formula, case, method, remark, shortest distance from the molecule's Hf to the surface's H [Å], Bader charge of the adsorbate [e]
NH₂-terminated α-cristobalite SiO₂(101) (4.9 NH₂/nm²), "methoxo(methyl)bis(methylcyclopentadienyl)hafnium adsorbed, supercell area of 1.63 nm²", r2SCAN+rVV10, "the slab has a lower form; the surface is metastable, as it has a lower form", 3.14, -0.01